Cu2 P1 S6 Sb1 (Cm) | MACE-MPA-0 (machine-learned potential) (remark: doubtful: the cell and its end members may not have kept one structure) | mixing enthalpy with respect to C2/m CuPS3 and C2/m CuSbS3 -5.932 meV/atom